## monoclinic TiTaO4I (#6), no spin
r2SCAN+rVV10 results
formation energy per atom: -2.7 eV atom⁻¹

## NaHgSe (C2/m)
r2SCAN results
formation energy per atom: -0.7 eV atom⁻¹

## orthorhombic KLuMgS3 (#63)
HSE06+D3 results
formation energy per atom: -1.9 eV atom⁻¹

## cubic Rh2CoGa (#225)
r2SCAN results
formation energy per atom: -0.4 eV atom⁻¹

## tetragonal BaTl4 (#139)
r2SCAN results
formation energy per atom: -0.3 eV atom⁻¹

## Sr2SiSe4 (P21)
r2SCAN+rVV10 results
formation energy per atom: -1.6 eV atom⁻¹

## trigonal Mg2Zn2Ta2O9 (#165)
r2SCAN+rVV10 results
formation energy per atom: -2.8 eV atom⁻¹

## Hg2InSe3I (P1)
r2SCAN+rVV10 results
formation energy per atom: -0.4 eV atom⁻¹

## trigonal Cu3GaBr2Cl4 (#157)
r2SCAN+D4 results
formation energy per atom: -0.8 eV atom⁻¹

## orthorhombic KSiBO4 (#33)
r2SCAN results
formation energy per atom: -2.7 eV atom⁻¹

## tetragonal MgNi2Si2 (#139)
r2SCAN results
formation energy per atom: -0.4 eV atom⁻¹

## rhombohedral RbZr3C2O2 (#166)
r2SCAN results
formation energy per atom: -1.9 eV atom⁻¹